Formula & Symmetry & Theory & Remark & Formation energy [eV per atom] \\
\hline
C2H7ClN4O4S & P-1, no. 2 & MACE-MPA-0+D3(BJ) (machine-learned potential) & - & -0.42 \\
MgCdHg2Te4 & R3m & HSE06 & - & -0.54 \\
RbMg2Zn2Bi3 & R-3m, no. 166 & PET-MAD-S 1.6 (machine-learned potential) & - & -0.30 \\
Li2CaPH & Cmcm, no. 63 & PBEsol & - & -0.76 \\
Au2CuAs & P4/mmm, no. 123 & RPA@r2SCAN & - & 0.12 \\
MgPd3 & Pmmn, no. 59 & PET-MAD-S 1.6 (machine-learned potential) & - & -0.46 \\
Pd2Cu3In3 & P-62m & rev-vdW-DF2 & doubtful: it includes the strain energy of another functional's geometry & -0.15 \\
Ca2FeRu3Si2P2 & Iba2, no. 45 & PET-OMat-S (machine-learned potential) & - & -0.79 \\